1. cubic hafnium nitride (HfN) (No. 225), random substitution of hafnium by tantalum, 12.0 defects per 100 lattice sites, i.e. 24% of the Hf sublattice: DFT-PBEsol minimum Ta–Ta nearest-neighbor distance 2.90 angstrom, shortest Ta–Hf distance 3.03 angstrom, shortest Ta–N distance 2.17 angstrom, minimum Hf–Hf nearest-neighbor distance 3.10 angstrom, shortest Hf–N distance 2.17 angstrom, minimum N–N nearest-neighbor distance 2.97 angstrom